First-principles data

[HSE06] aluminum and niobium co-doped HfO2, monoclinic P21/c polymorph, 12.5% and 12.5% of cation sites respectively, zero external stress, random alloy modelled by one Hf24Al4Nb4O64 SQS: mean static permittivity (at fixed strain) = 18.8, lowest principal static permittivity (at fixed strain) = 15.7, middle principal static permittivity (at fixed strain) = 19.4, highest principal static permittivity (at fixed strain) = 21.4
[r2SCAN] amorphous In-Ga-Zn oxide (In:Ga:Zn = 1:1:4), Zn atom (bonded to 4 O; 3.19 Å from the defect) at interstitial H (charge -1; as a hydroxyl; nearest metals Ga at 2.5 Å, In at 2.5 Å, In at 2.6 Å, In at 2.7 Å and Zn at 2.8 Å) (remark: not checked against measurements; a learned potential made the glass; it may ionize in a larger cell; metals trap two of the electrons, and in HSE06 such forms are almost never as stable as charge +1; includes a lasting rearrangement of the glass; without the cell's charged background, about 0.2 eV higher per unit of positive charge; with the core hole its sign may differ): initial-state Zn 1s binding-energy shift (relative to its element's mean in the defect-free film) = 0.10 eV, initial-state Zn 1s binding-energy shift (relative to the same atom without the defect) = -0.07 eV